Computed values

crystal & symmetry & case & theory & result \\
\hline
cubic ordered AlSb$_{0.25}$As$_{0.75}$ & P$\bar{4}$3m & (100) surface plane, a half layer of Al termination above SbAs, from the bulk band edges & HSE06 & electron affinity χ 4.10 eV \\
Ru2VGa & Fm-3m & (110) surface, ending in Ru2VGa over Ru2VGa & r2SCAN & surface formation energy 2.64 J m-2 \\